Calculated properties

- dehydrated amorphous SiO2 surface exposing strained silicon atoms and bearing 1.4 free OH groups per square nanometer, C atom (bonded to H and 2 C; one of 5 alike) of intact adsorbed benzaldehyde, at a coverage of 0.69/nm²: HSE06 ΔSCF on r2SCAN+rVV10 geometries (remark: not checked against measurements; one small patch, and a learned potential made the glass; the surface is metastable, as it has a lower form; at best metastable, as a reacted form is lower; less sure, as electrons probably drifted into a level that the hole pulls down) core-level C 1s binding-energy shift (relative to C bonded to H and 2 C in gaseous benzaldehyde, 1.39 and 1.39 Å from its heavy neighbours) 0.54 eV
- a-HfO2 (6.7 OH/nm²), C atom (bonded to 2 C and S) of intact adsorbed PhSH, at a coverage of 0.84/nm²: r2SCAN ΔSCF on r2SCAN+rVV10 geometries (remark: not checked against measurements; one small patch, and a learned potential made the glass) core-level C 1s binding-energy shift (relative to C bonded to 2 C and S in gaseous PhSH) -0.66 eV, initial-state part of the C 1s shift (relative to C bonded to 2 C and S in gaseous PhSH) 0.48 eV, final-state (screening) part of the C 1s shift (relative to C bonded to 2 C and S in gaseous PhSH) -1.14 eV
- bare Ru(0001) surface, C atom (bonded to N and 3 C) of intact adsorbed tBuNH2, at a coverage of 0.99/nm²: r2SCAN ΔSCF on r2SCAN+rVV10 geometries (remark: not checked against measurements) core-level C 1s binding-energy shift (relative to C bonded to N and 3 C in gaseous tBuNH2, after adding the adsorbate-free surface's work function) -0.03 eV, initial-state part of the C 1s shift (relative to C bonded to N and 3 C in gaseous tBuNH2, after adding the adsorbate-free surface's work function) 2.03 eV, final-state (screening) part of the C 1s shift (relative to C bonded to N and 3 C in gaseous tBuNH2, after adding the adsorbate-free surface's work function) -2.06 eV
- bare Mo(110) surface, C atom (in C3H9Si; bonded to 3 H and Si, and to Mo of the surface; one of 2 alike) of reacted SiMe3Cl (split into C3H9Si (on Mo) and Cl (on Mo)), at a coverage of 0.89/nm²: PBEsol ΔSCF on r2SCAN+rVV10 geometries (remark: not checked against measurements; other products may be lower) core-level C 1s binding-energy shift (relative to C bonded to 3 H and Si in gaseous SiMe3Cl, after adding the adsorbate-free surface's work function) -1.45 eV
- hydroxylated α-Al2O3(0001) (15.3 bridging OH/nm²), C atom (bonded to 2 H, N and C; one of 4 alike) of intact adsorbed Zr(NEtMe)4, at a coverage of 0.73/nm²: r2SCAN ΔSCF on r2SCAN+rVV10 geometries (remark: not checked against measurements) core-level C 1s binding-energy shift (relative to C bonded to 2 H, N and C in gaseous Zr(NEtMe)4) -1.01 eV, initial-state part of the C 1s shift (relative to C bonded to 2 H, N and C in gaseous Zr(NEtMe)4) -0.15 eV, final-state (screening) part of the C 1s shift (relative to C bonded to 2 H, N and C in gaseous Zr(NEtMe)4) -0.86 eV